When orthorhombic Br2 Cl1 Cs4 F4 I1 in Amm2 is calculated with DFT (r2SCAN), the formation energy is -2.0 eV/atom.
We ran PET-OMat-S (machine-learned potential) on tetragonal Ag1 Cu1 Mn1 Si1 Te4 in I-4 and found that its formation energy is -0.1 eV/atom.